First-principles data

In5GaSb6 [Cm]
functional: AM05
formation energy: -0.10 eV per atom

lithium gallium ditelluride (LiGaTe2) [R3m]
functional: PET-OMat-S (machine-learned potential)
bulk modulus K: 23 GPa